Within r²SCAN, an interstitial potassium atom in ordered Hf0.5Zr0.5O2 (P-1) (ordered alloy) is found to have a K–O nearest-neighbour bond length for charge 0 of 2.26 Å.

An O atom (bonded to 2 In and 1 Ga; 2.82 Å from the defect) at interstitial H (charge -1; as H on metal; nearest metals Ga at 1.8 Å, In at 2.1 Å, In at 2.4 Å, In at 3.3 Å and Ga at 3.5 Å) in amorphous In-Ga oxide (In:Ga = 1:2) was studied in LAK on r2SCAN geometries (remark: such values missed their lab check; a learned potential made the glass; usually not the lowest form at this charge; includes a lasting rearrangement of the glass), where its ¹⁷O quadrupolar coupling constant C_Q equals 5.63 MHz.

The removal of one surface atom as GeBr(g) on Ge(100)-(2×1), with one H on each dimer atom, after replacing 4.7 H per nm² by Br (1.28 nm² cell) was studied in HSE06//r2SCAN+rVV10 (remark: not checked against measurements; an upper bound), where its energy of removal at the most favourable site found, using surface ligands where any are needed equals 4.48 eV.

The band of the symmetric N-H stretch of weakly hydrogen-bonded NH2 bonded to Si (4 modes per cell) at the reacting site before the step N-H* + HfCl4 → N-HfCl3* + HCl on β-phase Si3N4 (0001) surface with areal densities of 6.0 NH2/nm² and 6.0 NH/nm² (supercell cross-section 1.5 nm²) was studied in rev-vdW-DF2, where its bond length averaged over the stretching bonds equals 1.021 Å.

Within r2SCAN+rVV10, Sr- and Nb-codoped o-HfO2 (Pca2₁), Sr at 6.25% and Nb at 12.5% of the cation sublattice (zero pressure, single Hf26Nb4Sr2O64 SQS realization, uniform (no nucleation or domain walls) switching through the tetragonal phase) (remark: this method missed its lab check; the tetragonal structure is distorted; real films switch at far lower fields) is found to have a homogeneous-switching coercive field from the path's steepest slope, forward of 12.6 MV/cm and an intrinsic coercive field for backward switching, from the steepest slope of the energy path of 13.7 MV/cm.

Within r2SCAN+rVV10, Ni_4 cluster adsorbed on Ir(111) (most stable horizontal arrangement) is found to have a shortest Ni-Ni internuclear distance in the cluster of 2.40 Å, a nearest-neighbor distance to a surface Ir atom of 2.41 Å, a net Bader charge of the cluster of 0.85 e, a total Hirshfeld spin moment of the cluster of 3.3 μB and an E_adh (vs. isolated cluster at its as-adsorbed geometry, positive if bound) of 10.55 eV.

the gas-phase abstraction Pt(CH3)3Cp + O → Pt(CH2)(CH3)2Cp + OH was studied in PW6B95-D3(BJ)//ωB97X-D3(BJ) (remark: the same calculation in ωB97M-V missed its lab check on activation energies; the saddle lies below the separated products), where its TS enthalpy relative to isolated reactants (triplet surface, T = 298 K) equals -12.6 kJ mol⁻¹.

The band of the skeletal bend at Mo bonded to three Cl and three O (mixed with the skeletal bend at Hf bonded to Cl and six O; one mode per cell) at the reacting site after the step O-H* + MoOCl4 → O-MoOCl3* + HCl on hydroxylated (-111)-oriented monoclinic HfO2 surface with 2.3 × 10¹⁴ terminal and 2.3 × 10¹⁴ bridging OH per cm² (supercell cross-section 1.3 nm²) was studied in GGA-PBEsol (remark: not checked against measurements; other bonds also changed, which the equation doesn't show; the product may have lower forms; rough, from few k-points), where its in-plane IR intensity per cell (x + y) equals 10 km/mol.

interstitial Ir in amorphous SiOCN containing 11% H (charge state 0, ground-state site in each structural model, averaged over models) was studied in DD-PBE0 on r2SCAN geometries (remark: not checked against measurements; the glass is a bond-switching model), where its E_sol (ref. free Ir atom) equals -3.64 eV.

An N atom (in H3N2; bonded to 2 H and N, and to Ti of the surface) of the adsorbed product of the step N2H4 → NHNH2* + H* (N2H4 dissociates at a bond to H) on clean rutile TiO2(110) (surface coverage 0.87 nm⁻²) was studied in PBEsol ΔSCF on r2SCAN+rVV10 geometries (remark: the product may have lower forms), where its N 1s core ionization energy (relative to the vacuum level of the surface with no adsorbate, calibrated using one experimental peak) equals 406.38 eV.

A gain peak (mostly the antisymmetric C-H stretch of CH3 bonded to N; the lower in wavenumber of 2 such) in the infrared difference spectrum (after less before, reacting groups only, field normal to the surface, 20 cm-1 line width) of the step Hf-O-H* + Zr(NMe2)4 → Hf-O-Zr(NMe2)3* + HNMe2 (earlier: HfCl4 binds at O-H and loses Cl as HCl, then H2O replaces the grafted group's Cl with OH, releasing HCl (three times)) on (101)-oriented alpha-cristobalite SiO2 with 4.9 Q3 Si-OH surface sites per nm² (supercell cross-section 1.6 nm²) was studied in r2SCAN+rVV10 (remark: not checked against measurements; the product may have lower forms), where its gain in integrated IR intensity per cell, taken as that of one line of matching height equals 56 km/mol.

(001)-oriented polar orthorhombic Hf0.5Zr0.5O2 (space group Pca2_1) between short-circuited (110)-oriented molybdenum electrodes (8 cation planes thick, ordered alloy, bcc Mo strained to fit the film, abrupt single-domain model, polarization counted from cubic fluorite, with 1/2 O removed and 1/2 F added for each outermost cation at its top interface, at the top electrode) was studied in RPBE on r2SCAN+rVV10 geometries (remark: the same calculation in r2SCAN+rVV10 missed its lab check; includes any change in the interface's bonding), where its change in the interfacial barrier EC − EF on ferroelectric switching (P away from minus toward the electrode) equals -0.14 eV.

Li in an interstitial site at the C core of the sessile vacancy-type Frank partial in silicon carbide (P63mc) (4H, 1/4[0001] Burgers vector, ⟨11-20⟩ line, (0001) fault, lowest core configuration found, one defect per 12.3 Å of dislocation line) was studied in r²SCAN, where its nearest-neighbour distance of Li in the bulk, charge state +1 equals 1.89 Å and its Löwdin charge of Li in the bulk, charge state +1 equals 0.79 e.

Within r2SCAN ΔSCF on r2SCAN+rVV10 geometries, a Cl atom (bonded to Si of the surface) of reacted TaCl5 (split into Cl3Ta (on Co and Si), Cl (on Si) and Cl (on Co and Si)) on adsorbate-free CoSi2(111) cut to expose an intact Si-Co-Si sandwich layer (surface coverage 0.91 nm⁻²) (remark: not checked against measurements; other products may be lower) is found to have a ΔEB(Cl 2p3/2) + Φ(adsorbate-free surface), relative to the average over 5 Cl bonded to Ta in gaseous TaCl5 of -2.31 eV, an initial-state part of the Cl 2p3/2 shift (relative to Cl bonded to Ta in gaseous TaCl5, a mean over 5 such atoms, after adding the adsorbate-free surface's work function) of -0.46 eV and a final-state (screening) part of the Cl 2p3/2 shift (relative to Cl bonded to Ta in gaseous TaCl5, a mean over 5 such atoms, after adding the adsorbate-free surface's work function) of -1.85 eV.

Within r2SCAN+rVV10, an N atom (in a molecule with no bond to the surface; bonded to 2 C and Si; accepting an H bond from O) of intact adsorbed SiH3(NiPr2) on a-Al2O3 functionalized with OH at 7.2 groups/nm² (surface coverage 0.90 nm⁻²) (remark: one small patch, and a learned potential made the glass; the surface is metastable, as it has a lower form) is found to have a smallest bond length d(N–C) of 1.49 Å, a largest bond length d(N–C) of 1.50 Å, a d(N–Si) of 1.75 Å, a H···acceptor distance of the hydrogen bond accepted from O of 1.76 Å and a z − z(top heavy atom of the adsorbate-free surface) of 1.1 Å.

Cu replacing Sc at the coincidence-site interface joining the (111) face of Al3Sc to the N-terminated (000-1) face of wurtzite AlN (A = 1.16 nm² per solute, coincidence lattice of 4:13 surface meshes, azimuthal rotation 13.9°, AlN strained by 3.2% and 3.2%) was studied in r²SCAN (remark: not checked against measurements; an idealized interface, with no sites tried inside the AlN), where its energy change on moving the solute from a substitutional site in bulk Al3Sc to the most stable segregation site equals -1.61 eV.

Within PBEsol + non-self-consistent spin-orbit coupling on rescaled r2SCAN geometries, an isolated 1.1 nm thick (111) slab of osmium monosilicide (Pm-3m) (13-atomic-layer slab with two Si-terminated surfaces) is found to have a density of states at the Fermi level of 0.353 states/(eV atom).

A magnesium–vacancy defect pair (Mg_{B}–v_{N}) in zinc-blende boron nitride (lowest formation energy configuration for each q) was studied in HSE (remark: not checked against measurements), where its relaxation volume for q = -1, EF at the VBM equals 6.1 Å^3, its relaxation volume ΔV_rel of the -1 charge state, Fermi energy at the conduction band edge equals 5.6 Å^3, its (dE_f/dε_∥)_min over orientations, (001) biaxial strain, tension positive, q = -1, EF = E_VBM equals -300 meV/%, its biaxial strain coefficient of the defect formation energy ((001) plane, tensile positive), highest value over all orientations, charge state -1, Fermi energy at the valence-band edge equals -121 meV/%, its strain derivative of the defect formation energy for uniaxial stress along [110] (tensile strain positive), charge state -1, EF at the VBM, minimum over defect orientations equals -209 meV/% and its upper limit over orientations of the formation energy vs. tensile strain slope, uniaxial stress along [110], charge -1, Fermi energy at the valence band edge equals -38 meV/%.

the reactant complex of the gas-phase protolysis MoH2(EtCp)2 + HI → MoH2(EtCp)I + EtCpH (singlet; EtCpH: 1-ethylcyclopentadiene) was studied in PBE0-D3(BJ)//ωB97X-D3(BJ) (remark: not checked against measurements), where its H(298 K) − ΣH(free reactants, 298 K) equals -41.8 kJ mol⁻¹.

the abstraction ScBr3(g) + GeH3(g) → ScBr2(g) + GeH3Br(g) was studied in ωB97M-V//ωB97X-D3(BJ) (remark: this method missed its lab check on activation energies; the saddle lies below the separated products; a lower saddle may exist), where its ΔH‡ (298 K, doublet path, vs. separated reactants) equals -10.1 kJ mol⁻¹.

In on Zr's site in monoclinic ZrO2 (P21/c) (charge +1, spin 1, about C1 symmetry, nucleus: O with 2 Zr at 2.17 to 2.32 Å and 1 In at 2.21 Å, with the most spin) was studied in HSE (remark: a lower, rearranged state exists), where its Fermi contact hyperfine coupling a_iso of ¹⁷O equals -23.3 MHz, its axial component of the ¹⁷O hyperfine tensor, (A∥ − A_iso)/2 equals -62.3 MHz, its ¹⁷O quadrupole coupling constant equals -14.3 MHz, its asymmetry of the EFG tensor equals 0.19, its spin-up minus spin-down electron count in the atom's Voronoi cell equals 0.865 electrons and its atomic s spin population ρs (PAW sphere) equals 0.012 electrons.

Within RPBE, migration of the In_{Ni}–v_{Ni} pair in fcc nickel (path: the lowest for long-range travel) (remark: this method missed its lab check) is found to have a volume of migration, defined as +∂Em/∂p of 2.0 Å^3, a lowest slope of migration energy vs. tensile biaxial strain in the (111) plane among hop orientations of -43 meV/%, a maximum ∂Em/∂ε_biax over orientations, (111) plane, tensile strain positive of -21 meV/%, a minimum strain derivative of the migration barrier over orientations, uniaxial stress along [100] (tensile strain positive) of -82 meV/% and a max. dE_m/dε over orientations (uniaxial stress ∥ [100], tensile ε > 0) of 45 meV/%.

Within GGA-PBEsol, randomly placed Ta atoms on Ti sites in TiSi2 (Fddd) (2.9 per 100 lattice sites, or 9% of the Ti sites) is found to have an RMS atomic displacement from lattice sites of 0.02 Å and a greatest principal strain in any simulation cell with respect to the perfect crystal of equal volume, uncertain by ≤2 points of 0.1 %.

the reaction Ni(tmeda)(C2H4)Cl* → Ni(tmeda)Cl* + C2H4* on Al-terminated NiAl(100) (tmeda: tetramethylethylenediamine) was studied in harmonic transition-state theory on optB88-vdW//rev-vdW-DF2 (remark: the same calculation in rev-vdW-DF2 missed its lab check on barriers; an earlier saddle may be higher; further bonds break past the saddle), where its log10 of the reverse rate constant in s⁻¹ at 300 °C, per site at unit coverages equals -3.6.

the ligand exchange Rh(acac)(COD) + SiH2I2 → Rh(COD)I + SiH2IOC(CH3)(CHC(CH3)(O)) in the gas phase (acac: acetylacetonate, cod: 1,5-cyclooctadiene) was studied in transition-state theory with Eckart tunneling on r2SCAN-D4//ωB97X-D3(BJ) (remark: not checked against measurements), where its log₁₀[k∞(100 °C)/(cm³ molec⁻¹ s⁻¹)] equals -24.6, its log₁₀[k∞(200 °C)/(cm³ molec⁻¹ s⁻¹)] equals -22.9, its log₁₀[k∞(300 °C)/(cm³ molec⁻¹ s⁻¹)] equals -21.9 and its log₁₀[k∞(400 °C)/(cm³ molec⁻¹ s⁻¹)] equals -21.1.

F-43m 3C-SiC with 1.56% Ti occupancy of the Si site (7.6×10²⁰ cm⁻³) (periodic charge-neutral doping, pristine r2SCAN lattice constants, SOC not included) was studied in LAK on r2SCAN geometries (remark: not checked against measurements), where its centre of the Ti d level in the conduction band measured from the top of the valence band equals 3.37 eV, its lower edge of the Ti d level in the conduction band relative to the VBM equals 2.84 eV, its upper limit of the conduction-band Ti d level above the valence band maximum (VBM) equals 4.51 eV, its electron occupancy of the resonant Ti d level in the CB equals 0.0 % and its Ti contribution to the Ti d-derived level in the conduction band equals 55 %.

Within harmonic transition-state theory on RPBE//rev-vdW-DF2, the reaction Zr(CH3O)* + H* → Zr* + CH3OH* on Si-terminated ZrSi2(021) (axes c < a < b) (remark: the path's real top is probably higher; only an estimate, as no saddle converged) is found to have a log10 of the forward rate constant in s⁻¹ at 200 °C, per site at unit coverages of -11.1, a log10 of the forward rate constant in s⁻¹ at 300 °C, per site at unit coverages of -6.9, a log10 of the forward rate constant in s⁻¹ at 400 °C, per site at unit coverages of -4.0 and a log10 of the reverse rate constant in s⁻¹ at 300 °C, per site at unit coverages of 13.1.

Within r²SCAN, He at a vacancy trap site in palladium (Fm-3m) (He atmosphere, P = 1 bar, vacancy fraction at its equilibrium value, no compounds assumed to form) (remark: not checked against measurements; run without spin, though r2SCAN would give the crystal moments) is found to have a base-10 logarithm of the solid solubility of helium at 100 °C in atoms per matrix atom of -36.9, a base-10 logarithm of the solid solubility of helium at 400 °C in atoms per matrix atom of -23.1 and a base-10 logarithm of the solid solubility of helium at 800 °C in atoms per matrix atom of -16.6.

Within r²SCAN, an H atom (neighbours Ga at 1.59 Å (which has 4 O), Ga at 2.11 Å (4 O); nearest O at 2.52 and 2.62 Å) at an O vacancy holding two H (charge +2; as one H on metal and a hydroxyl; the missing O was bonded to 2 Ga and 1 Zn; nearest metals Ga at 1.9 Å, Ga at 1.9 Å, Ga at 2.9 Å, Zn at 3.0 Å and Zn at 3.3 Å) in amorphous Ga-Zn oxide (Ga:Zn = 1:2) (remark: such values missed their lab check, which had only other elements; a learned potential made the glass) is found to have a ²H C_Q of 0.081 MHz and an asymmetry ηQ of the quadrupole coupling tensor of 0.05.

Within r2SCAN+rVV10 with PBEsol's Born charges and ε∞, perovskite-structured PbTiO3 (film orientation: (110), biaxial strain: +2%, space group: P1, axes: pseudocubic with a ≤ b, single domain, temperature: 0 K, fixed strain) (remark: this method missed its lab check; the cell is polar, so this may be a frozen ferroelectric's response) is found to have an avg. static dielectric constant κ of 99.8, an out-of-plane static dielectric constant of 73.9, a zero-frequency relative permittivity along a of 86.0, a static dielectric constant along b of 52.9 and a zero-frequency relative permittivity for E ∥ c of 160.

SiGe:S (F-43m, N_S = 3.7×10²⁰ cm⁻³, 1.56% of Ge sites) (ordered alloy, neutral dopants in a periodic supercell, undoped r2SCAN lattice parameters, -43m site symmetry, without SOC) was studied in HSE06 on r2SCAN geometries (remark: not checked against measurements; another form is close in energy, and other methods may prefer it; its carriers are neither clearly free nor bound), where its L-valley energy relative to the conduction band minimum in the undoped host equals 0.427 eV.

Within r2SCAN ΔSCF on r2SCAN+rVV10 geometries, an O atom (in OH; bonded to H, and to 2 Pt of the surface) of the adsorbed product of the step H2O → OH* + H* (H2O dissociates at a bond to H) on clean (111) surface of platinum (surface coverage 0.94 nm⁻²) (remark: the program warned about the relaxation's electronic state; the product may have lower forms) is found to have an O 1s core-level binding energy relative to EF (calibrated against one experimental peak) of 530.37 eV.